Calculated properties

## InAlP2 in P3m1, (11-20) surface, 8.0 Å film
PBEsol results
average distance from each atom to its closest neighbor: 2.386 angstrom
height difference between the highest and lowest nuclei in the film: 6.667 angstrom
minimum atomic pair distance r_min: 2.318 angstrom

## K2PtH4 (100) in I4/mmm, 14.2-Å-thick slab
RPBE results
conduction band minimum below the vacuum level: 2.15 eV

## W3MoSe6Te2 in Pm
r²SCAN+D3(BJ) results
formation energy: -0.51 eV per atom

## In2Al2P3As in R3m, neutral V_Al (next to 3 As and 1 P), 32 atoms per supercell
PBE results
maximum local spin moment: 0.121 μB

## CdSnS2 in R3m, two-dimensional (2D) nanosheet, 2 layers thick
PBE+D3(BJ) results
me*: 0.47 mₑ

## Fe in Fm-3m, (110) surface, 10.8 Å film
revPBE results
remark: doubtful
E_vac − EF: 4.29 eV
measured: Fe (phase not stated): work function = 4.5 eV (single crystal, (110) face, stepped surface)

## ordered WGe0.8Si1.2 in P1, As_Ge (site 4 of 4), 1 in every 8 substituted
PBEsol results
a-axis lattice constant: 3.246 angstrom
lattice parameter b: 6.501 angstrom
cell parameter along the c axis: 10.28 angstrom
average nearest-neighbor distance at the 10-coordinate dopant site: 2.668 angstrom
per-atom volume change ΔV/V0: 0.217 %

## metallic rhodium (Rh), (311) slab, 9.1-Å-thick slab
PBE results
E_vac − EF: 4.83 eV
measured: Rh (Fm-3m): work function = 4.6 eV (photoelectric)

## In2GaAs2Sb in P3m1, Si_As (next to 4 In), 1 in every 8 substituted
SevenNet-0 (machine-learned potential) results
substitutional energy: 0.93 eV

## L11 NiCu in R-3m, (11-20) surface, 6.2 Å film
PBEsol results
density of states N(E) averaged over approximately EF ± 0.2 eV: 1.184 states/eV per atom
spin polarization near the Fermi level: -46.81 %
maximum local spin moment: 0.466 μB

## Nb2W3Mo2 in Fmm2, Ta_Mo (site 1 of 2), x_Ta = 25%
PBE results
density of states N(E) averaged over approximately EF ± 0.4 eV: 0.598 states/eV per atom

## Si2GeO6 in C2, neutral H_i, 36 atoms per supercell
PBEsol results
remark: doubtful
maximum local spin moment: 0.343 μB

## LiAgCl2 (110) in P4/mmm, 8.0-Å-thick slab
RPBE results
remark: doubtful: it includes the strain energy of another functional's geometry
specific surface energy: -0.08 J m-2

## HfZrTi2O8 (100) in I-4m2, 10.2-Å-thick slab
HSE06 results
conduction band minimum below the vacuum level: 3.54 eV

## 2H-silicon carbide (11-20) in P6_3mc, film thickness: 6.2 Å, termination: H
HSE06@PBE results
computed minimum vertical band gap: 4.423 eV
measured: bulk SiC (cubic, F-43m): smallest direct gap = 6.0 eV (300 K)

## CdHgSeTe in P3m1
Stillinger-Weber (force field) results
C44: 17.77 GPa
Poisson's ratio (Voigt–Reuss–Hill average): 0.317
longitudinal wave velocity of the polycrystalline aggregate: 3.226 km s⁻¹
vt (polycrystal): 1.672 km s⁻¹
θD from elastic constants: 177.5 K

## beta-silicon nitride (0001), 5.8-Å-thick slab
PBE+D3(BJ) results
remark: doubtful: it includes the strain energy of another functional's geometry
specific surface energy: 2.95 J m-2
measured: Si3N4 (phase not stated): mean surface energy = 1.8 J/m² (powder, clean, not oxidised)

## vanadium monocarbide (VC), thin (001)-oriented layer, with a thickness of about 8 Å
PBEsol results
computed band-gap energy: 0.00 eV

## rhombohedral antimony(III) selenide, two-dimensional (2D) nanosheet, layer count 1
HSE06 results
conduction band minimum below the vacuum level: 4.69 eV
measured: Sb2Se3 (Pnma): electron affinity = 4.15 eV

## Na2LiF3 (10-10) in P-3m1, 11.0-Å-thick slab
PBE results
average distance from each atom to its closest neighbor: 2.050 angstrom
height difference between the highest and lowest nuclei in the film: 10.02 angstrom
minimum atomic pair distance r_min: 1.814 angstrom

## BaPbNb2O6 in P4/mmm, neutral Ba vacancy, 40-atom cell
r2SCAN results
density of states N(E) averaged over approximately EF ± 0.4 eV: 0.251 states/eV per atom

## ordered Zn0.5Hg0.5Te in P-4m2
Stillinger-Weber (force field) results
bulk modulus B: 47 GPa

## Cu2GaBS4 in I-4, (100) surface, 7.6 Å film
PBEsol results
specific surface energy: 1.12 J m-2

## Mn3Sn (0001) in P6_3/mmc, 4.2-Å-thick slab
PBEsol results
E_vac − EF: 4.52 eV

## Cu3Ni in Pm-3m
PBEsol results
a-axis lattice constant: 3.536 angstrom

## Ba2S3 (110) in I4_1md, 8.6-Å-thick slab
HSE06 results
conduction band minimum below the vacuum level: 1.63 eV

## InGa5N6 in P3m1, neutral N vacancy (site 1 of 6), 36-atom cell
PBE results
average displacement of first-nearest-neighbor atoms away from the defect site: -0.014 angstrom
largest atomic shift in the host crystal: 0.108 angstrom

## ScInO3 in R-3, neutral V_In, 40 atoms per supercell
PBEsol results
computed maximum gap around the Fermi energy: 3.109 eV
computed gap between the highest occupied and lowest unoccupied levels: 0.145 eV

## SnSeS, thin (110)-oriented layer, parent-cubic {100} orientation, with a thickness of about 8 Å
HSE06@PBE results
computed band-gap energy: 1.48 eV

## CsVAs2Te7 (100) in C2, 10.6-Å-thick slab
PBE results
computed band-gap energy: 0.00 eV

## hafnium orthosilicate (HfSiO4) in P2_1/c
PBEsol results
a-axis lattice constant: 5.323 angstrom
lattice parameter b: 4.569 angstrom
cell parameter along the c axis: 5.298 angstrom
volumetric mass density: 7.451 g cm⁻³
average distance from each atom to its closest neighbor: 1.833 angstrom
β angle of the conventional unit cell: 110.6 degrees
measured: HfSiO4 (hafnon, zircon type, I41/amd): density = 7 g/cm³

## germanium (Ge), neutral V_Ge, 32 atoms per supercell, pure elements as reference
LDA results
remark: doubtful: it includes the strain energy of another functional's geometry
energy of formation: 3.29 eV
measured: Ge (Fd-3m): vacancy formation energy = 2 eV (from quenched-in acceptor attributed to vacancy, quenching)